First-principles data

Formula & Case & Theory & Remark & Result \\
\hline
Sc3RuC4 on ZnO(000-1) & - & r2SCAN meta-GGA & - & areal energy density of the interface -4.64 J/m² \\
Cr(110) on ZrO2(100) (polar orthorhombic hafnia structure) & - & r²SCAN+rVV10 & this method failed a lab check: a work of adhesion's change between two substrates & W$_{sep}$ 2.20 J/m²; W$_{ad}$ (capped at 2γ_metal) 2.20 J/m²; contact angle 107 deg \\
4H-SiC covered by a-Ti$_{0.7}$Ca$_{0.3}$O$_{1.7}$ & - & r²SCAN with hybrid band edges & a learned potential made the glass & ΔE$_v$ (barrier for holes) 2.269 eV \\
LaPt5 on AlGaN2(0001) & - & r²SCAN with HSE06 band edges & this method failed its lab check & E$_c$ − E$_F$ at the interface 2.10 eV; E$_F$ − E$_v$ at the interface 2.08 eV \\
SrH$_2$ (100) [Pnma] with a Ge (110) [Fd-3m] overlayer & - & r²SCAN+rVV10 with HSE06 band edges & - & VBO (Ge relative to SrH$_2$) 1.55 eV; CBO (Ge relative to SrH$_2$) -1.98 eV \\
Pnma LaFeO3(100) on Cmce BaSiN2(010) & - & r²SCAN+rVV10 & - & W$_{sep}$ 0.78 J/m²; shortest nearest-neighbor distance across the interface 2.63 angstrom; interfacial dipole shift 2.30 eV \\
Ti$_2$Ga$_3$/H-terminated diamond (110) stack & - & r²SCAN with HSE06 band edges & this method failed its lab check & E$_c$ − E$_F$ at the interface 4.87 eV; E$_F$ − E$_v$ at the interface 0.42 eV \\
PdSi (011) [Pnma]/Ti$_2$O (01-11) [P-3m1] junction & - & r²SCAN+rVV10 & - & W$_{sep}$ 3.02 J/m²; shortest nearest-neighbor distance across the interface 2.45 angstrom; Φ(PdSi) − Φ(Ti$_2$O) 1.25 eV \\
F interstitial at the Er$_3$Si$_5$/Si interface with Er$_3$Si$_5$(11-21) ∥ Si(001) & 1.69×10¹⁴ per cm² & r2SCAN meta-GGA & a lone dopant may differ; an idealized interface; this method failed its lab check & ΔE$_{seg}$ (bulk Si → interface) -2.87 eV; segregation energy from bulk Er$_3$Si$_5$ -0.63 eV; partition energy in Er$_3$Si$_5$ relative to Si -2.24 eV; Δφ$_{Bn}$, doped minus clean interface 0.02 eV \\
AgAlTe$_2$ (110) [I-42d] with a CdSnAs$_2$ (110) [I-42d] overlayer & - & r²SCAN+rVV10 with dielectric-dependent hybrid r²SCAN band edges & not checked against measurements & VBO (CdSnAs$_2$ relative to AgAlTe$_2$) 0.38 eV; CBO (CdSnAs$_2$ relative to AgAlTe$_2$) -1.72 eV \\
crystalline Mo3ZrC4 on amorphous ZrO2 with 7 O/nm² between them & - & r2SCAN meta-GGA & a learned potential made the glass; this method failed its lab check & EWF 4.253 eV \\
CrB (010) [Cmcm]/Gd$_3$BiO$_3$ (100) [C2/m] junction & - & r²SCAN+rVV10 & this method failed a lab check: work of separation & W$_{sep}$ 2.22 J/m² \\
La$_2$Si$_2$O$_7$ (001) [P2$_1$/c]/LaCuOS (001) [P4/nmm] junction & - & r²SCAN+rVV10 & - & W$_{sep}$ 1.02 J/m²; shortest nearest-neighbor distance across the interface 1.89 angstrom; interfacial dipole shift -0.93 eV \\
K(110) on TeO2(100) (paratellurite structure) & - & r²SCAN+rVV10 & the interface didn't stay intact; this method failed its lab check & W$_{sep}$ 2.96 J/m²; W$_{ad}$ (capped at 2γ_metal) 0.26 J/m²; contact angle 0 deg \\
Pt$_3$Pb/diamond (111) stack & - & r2SCAN meta-GGA & - & areal energy density of the interface 3.58 J/m² \\
GaS on WTeS & - & HSE06 with r²SCAN's spin-orbit shift & - & computed E$_g$(WTeS) 1.649 eV; computed E$_g$(GaS) 3.297 eV \\